| Formula | Space group | experiment | Functional | Result |
|---|---|---|---|---|
| B2 AuY | - | - | r²SCAN | theoretical density 10.30 g/cm³; crystal binding energy relative to isolated atoms 4.68 eV per atom; Fermi-level density of states 0.51 per eV per atom |
| Ba₂US₆ (barium uranium sulfide) | #137 | - | r²SCAN | theoretical density 4.92 g/cm³; energy above the convex hull of competing phases -16 meV atom⁻¹; crystal binding energy relative to isolated atoms 4.80 eV per atom |
| YRhGe₂ (yttrium rhodium germanide) | #71 | - | r²SCAN | theoretical density 7.44 g/cm³; energy above the convex hull of competing phases -13 meV atom⁻¹; crystal binding energy relative to isolated atoms 5.23 eV per atom; Fermi-level density of states 0.25 per eV per atom |
| Y-Ir-Al compound Y₃Ir₃Al | #63 | - | r²SCAN | theoretical density 10.01 g/cm³; energy above the convex hull of competing phases 4 meV atom⁻¹; crystal binding energy relative to isolated atoms 6.29 eV per atom; Fermi-level density of states 0.53 per eV per atom |
| Lu-Ni-Al compound Lu₂Ni₂Al | #71 | - | r²SCAN | theoretical density 9.39 g/cm³; energy above the convex hull of competing phases -14 meV atom⁻¹; crystal binding energy relative to isolated atoms 4.89 eV per atom; Fermi-level density of states 0.52 per eV per atom |
| Sr-Zn-Ga compound Sr₃Zn₃Ga | #12 | - | r²SCAN | theoretical density 4.53 g/cm³; energy above the convex hull of competing phases 17 meV atom⁻¹; crystal binding energy relative to isolated atoms 2.09 eV per atom; Fermi-level density of states 0.62 per eV per atom |
| Ga₂AlTe₃ (gallium aluminum telluride) | #12 | - | vdW-DF3-opt2 | theoretical density 4.96 g/cm³; energy above the convex hull of competing phases -1 meV atom⁻¹ |
| V2Te2O9 | Fdd2 | - | r²SCAN+rVV10 | theoretical density 4.97 g/cm³; energy above the convex hull of competing phases -6 meV atom⁻¹; crystal binding energy relative to isolated atoms 4.99 eV per atom |
| Dy-Tl compound DyTl | #221 | - | r²SCAN | theoretical density 11.42 g/cm³; energy above the convex hull of competing phases 16 meV atom⁻¹; Fermi-level density of states 0.69 per eV per atom |
| Ti-Al-Pb compound Ti₅AlPb₂ | #140 | - | r²SCAN | theoretical density 7.57 g/cm³; energy above the convex hull of competing phases -21 meV atom⁻¹; crystal binding energy relative to isolated atoms 4.32 eV per atom; Fermi-level density of states 0.80 per eV per atom |
| Rb₂C₂O₄ (dirubidium oxalate) | #55 | - | r²SCAN+rVV10 | theoretical density 3.44 g/cm³; energy above the convex hull of competing phases 30 meV atom⁻¹; crystal binding energy relative to isolated atoms 5.24 eV per atom |
| CdAs (cadmium arsenide) | #61 | density 6.63 g/cm³ (orthorhombic) | r²SCAN | theoretical density 6.50 g/cm³; energy above the convex hull of competing phases 11 meV atom⁻¹; crystal binding energy relative to isolated atoms 2.12 eV per atom |
| Pb7Sn8MoTe16 | Fmm2 | - | r²SCAN+rVV10 | theoretical density 7.28 g/cm³; energy above the convex hull of competing phases 66 meV atom⁻¹; crystal binding energy relative to isolated atoms 3.29 eV per atom; Fermi-level density of states 0.13 per eV per atom |
| NdPtSb | P63mc | - | r²SCAN | theoretical density 10.46 g/cm³; energy above the convex hull of competing phases 38 meV atom⁻¹; Fermi-level density of states 0.25 per eV per atom |
| LiYGe (lithium yttrium germanide) | #216 | - | r²SCAN+rVV10 | theoretical density 3.93 g/cm³; energy above the convex hull of competing phases 151 meV atom⁻¹; crystal binding energy relative to isolated atoms 4.02 eV per atom |
| Zr3Ni2Zn9 | Immm | - | r²SCAN | theoretical density 7.66 g/cm³; energy above the convex hull of competing phases 30 meV atom⁻¹; crystal binding energy relative to isolated atoms 3.14 eV per atom; Fermi-level density of states 0.54 per eV per atom |
| Zn₂InGaO₅ (zinc indium gallium oxide) | #194 | - | r²SCAN+rVV10 | theoretical density 6.27 g/cm³; energy above the convex hull of competing phases 17 meV atom⁻¹; crystal binding energy relative to isolated atoms 4.46 eV per atom |
| Ti-Al compound Ti₅Al₃ | #140 | - | r²SCAN | theoretical density 3.96 g/cm³; crystal binding energy relative to isolated atoms 4.61 eV per atom; Fermi-level density of states 0.626 per eV per atom |
| Y2GeTe4 | Fd-3m | - | r²SCAN+rVV10 | theoretical density 5.09 g/cm³; energy above the convex hull of competing phases 101 meV atom⁻¹; crystal binding energy relative to isolated atoms 4.36 eV per atom |
| BaMn₂As₂ (barium manganese arsenide) | #139 | - | r²SCAN | theoretical density 5.63 g/cm³; energy above the convex hull of competing phases -182 meV atom⁻¹; crystal binding energy relative to isolated atoms 3.84 eV per atom |
| Ag₁₈Bi₅PtSe₁₈ (silver bismuth platinum selenide) | #1 | - | r²SCAN+rVV10 | theoretical density 7.83 g/cm³; energy above the convex hull of competing phases 71 meV atom⁻¹; crystal binding energy relative to isolated atoms 3.14 eV per atom; Fermi-level density of states 0.17 per eV per atom |
| Cu8Be15Ga8BTe32 | P-4 | - | HSEsol | theoretical density 5.66 g/cm³; energy above the convex hull of competing phases 57 meV atom⁻¹ |
| Li₂V₁₂O₂₉ (lithium vanadium oxide) | #12 | - | r²SCAN+U | theoretical density 3.61 g/cm³; energy above the convex hull of competing phases 40 meV atom⁻¹; Fermi-level density of states 0.08 per eV per atom |
| Cu₂GeTeS₂ | #44 | - | r²SCAN+rVV10 | theoretical density 5.27 g/cm³; energy above the convex hull of competing phases 26 meV atom⁻¹; crystal binding energy relative to isolated atoms 3.78 eV per atom |
| Ba2GdMoO6 | I4/m | - | r²SCAN | theoretical density 6.86 g/cm³; energy above the convex hull of competing phases -10 meV atom⁻¹; crystal binding energy relative to isolated atoms 6.10 eV per atom |
| Ba4Ge2O | P21/m | - | r²SCAN+rVV10 | theoretical density 4.98 g/cm³; energy above the convex hull of competing phases 120 meV atom⁻¹; crystal binding energy relative to isolated atoms 4.05 eV per atom; Fermi-level density of states 0.17 per eV per atom |
| CuTa2S4 | Pnma | - | r²SCAN+D4 | theoretical density 7.38 g/cm³; energy above the convex hull of competing phases -5 meV atom⁻¹; Fermi-level density of states 0.28 per eV per atom |
| Na15Ba12MoAs16 | P1 | - | r²SCANh | theoretical density 4.29 g/cm³; energy above the convex hull of competing phases 48 meV atom⁻¹ |
| Co-Pd compound Co₃Pd₅ | #123 | - | r²SCAN | theoretical density 10.81 g/cm³; energy above the convex hull of competing phases 23 meV atom⁻¹; crystal binding energy relative to isolated atoms 4.34 eV per atom; Fermi-level density of states 0.79 per eV per atom |
| FeB-type CuLa | - | - | r²SCAN | theoretical density 6.83 g/cm³; energy above the convex hull of competing phases -9 meV atom⁻¹; crystal binding energy relative to isolated atoms 4.08 eV per atom; Fermi-level density of states 0.55 per eV per atom |
| Pu-Hg-Bi compound Pu₂Hg₃Bi₃ | #115 | - | r²SCAN | theoretical density 13.02 g/cm³; energy above the convex hull of competing phases 54 meV atom⁻¹; crystal binding energy relative to isolated atoms 2.19 eV per atom; Fermi-level density of states 0.98 per eV per atom |
| GaVO₃ (gallium vanadium oxide) | #194 | - | r²SCAN+U | theoretical density 5.40 g/cm³; energy above the convex hull of competing phases 63 meV atom⁻¹ |